Simulation summary

## ordered Ga$_{0.5}$Al$_{0.5}$As$_{0.25}$Sb$_{0.75}$ (P3m1, #156), under biaxial strain of -2% in the (11$\bar{2}$0) plane
DFT-r2SCAN results
wavenumber of the lowest-lying optical phonon at the Brillouin zone centre (negative if imaginary): 39.52 1/cm